We ran RPBE on indium diffusion along the (11-22)[1-100] symmetric tilt grain boundary in hexagonal close-packed ruthenium (remark: the same calculation in r2SCAN missed its lab check) and found that its segregation energy from the energetically most favorable site in bulk ruthenium (negative if exothermic) is -0.57 eV.